First-principles data

We ran r2SCAN+rVV10 shifted to the HSE06 gap on monoclinic ZnYCl5 in C2/c and found that its long-wavelength index of refraction is 1.77, its clamped-ion dielectric permittivity ε(∞) is 3.12, its index of refraction n for 589 nm light is 1.80, its Δn(λ → ∞) is 0.032, its optical birefringence at 589 nm is 0.035 and its Abbe value is 38.

We ran r2SCAN+U shifted to the HSE06 gap on alpha-Ni2P2O7 and found that its long-wavelength index of refraction is 1.72, its clamped-ion dielectric permittivity ε(∞) is 2.96, its index of refraction n for 589 nm light is 1.74, its Δn(λ → ∞) is 0.040, its optical birefringence at 589 nm is 0.043 and its Abbe value is 59.

We ran r2SCAN+rVV10 shifted to the HSE06 gap on monoclinic PtGeSeS2 in C2/m and found that its long-wavelength index of refraction is 2.79, its clamped-ion dielectric permittivity ε(∞) is 7.78, its index of refraction n for 589 nm light is 3.10, its Δn(λ → ∞) is 0.339, its optical birefringence at 589 nm is 0.244 and its direct-transition absorption onset at α = 1 × 10⁴ cm⁻¹ is 2.23 eV.

We ran r2SCAN shifted to the HSE06 gap on monoclinic NpCdBa2O6 in P21/c and found that its long-wavelength index of refraction is 2.08, its clamped-ion dielectric permittivity ε(∞) is 4.31, its index of refraction n for 589 nm light is 2.13, its Δn(λ → ∞) is 0.017, its optical birefringence at 589 nm is 0.018 and its Abbe value is 26.

When KCo2PdCl8 in P-1 is calculated with r2SCAN+U+rVV10 shifted to the HSE06 gap, the long-wavelength index of refraction is 2.15, the clamped-ion dielectric permittivity ε(∞) is 4.61, the index of refraction n for 589 nm light is 2.38, the Δn(λ → ∞) is 0.135, the optical birefringence at 589 nm is 0.267 and the direct-transition absorption onset at α = 1 × 10⁴ cm⁻¹ is 1.46 eV.

We ran r2SCAN+rVV10 shifted to the HSE06 gap on orthorhombic LaI2Cl in Cmcm and found that its long-wavelength index of refraction is 2.11, its clamped-ion dielectric permittivity ε(∞) is 4.46, its index of refraction n for 589 nm light is 2.20, its Δn(λ → ∞) is 0.153, its optical birefringence at 589 nm is 0.185 and its Abbe value is 18.

We ran r2SCAN shifted to the HSE06 gap on monoclinic Sn2Mg2K3Cs in Pm and found that its long-wavelength index of refraction is 3.30, its clamped-ion dielectric permittivity ε(∞) is 10.9, its index of refraction n for 589 nm light is 3.58, its Δn(λ → ∞) is 0.685, its optical birefringence at 589 nm is 1.588 and its direct-transition absorption onset at α = 1 × 10⁴ cm⁻¹ is 0.82 eV.

When orthorhombic PbS2O3 in Pbca is calculated with r2SCAN shifted to the HSE06 gap + spin-orbit coupling, the long-wavelength index of refraction is 2.14, the clamped-ion dielectric permittivity ε(∞) is 4.60, the index of refraction n for 589 nm light is 2.22, the Δn(λ → ∞) is 0.099, the optical birefringence at 589 nm is 0.115 and the Abbe value is 20.

We ran r2SCAN+rVV10 shifted to the HSE06 gap on PdSe2Br6 in P-1 and found that its long-wavelength index of refraction is 2.43, its clamped-ion dielectric permittivity ε(∞) is 5.88, its index of refraction n for 589 nm light is 2.75, its Δn(λ → ∞) is 0.517, its optical birefringence at 589 nm is 0.693 and its direct-transition absorption onset at α = 1 × 10⁴ cm⁻¹ is 2.41 eV.

When cubic Al8ScLa7O24 in Pm-3m is calculated with r2SCAN shifted to the HSE06 gap, the long-wavelength index of refraction is 2.05, the clamped-ion dielectric permittivity ε(∞) is 4.20, the index of refraction n for 589 nm light is 2.09, the Abbe value is 35, the direct-transition absorption onset at α = 1 × 10⁴ cm⁻¹ is 4.34 eV and the calculated optical absorption onset relative to E_g is 0.21 eV.

When triclinic Cu6OF11 in P1 is calculated with r2SCAN shifted to the HSE06 gap, the long-wavelength index of refraction is 2.02, the clamped-ion dielectric permittivity ε(∞) is 4.08, the index of refraction n for 589 nm light is 2.52, the Δn(λ → ∞) is 0.113, the optical birefringence at 589 nm is 0.411 and the direct-transition absorption onset at α = 1 × 10⁴ cm⁻¹ is 2.13 eV.

When monoclinic Ti4Gd2O11 in C2/c is calculated with r2SCAN shifted to the HSE06 gap, the long-wavelength index of refraction is 2.16, the clamped-ion dielectric permittivity ε(∞) is 4.67, the index of refraction n for 589 nm light is 2.22, the Δn(λ → ∞) is 0.063, the optical birefringence at 589 nm is 0.072 and the Abbe value is 28.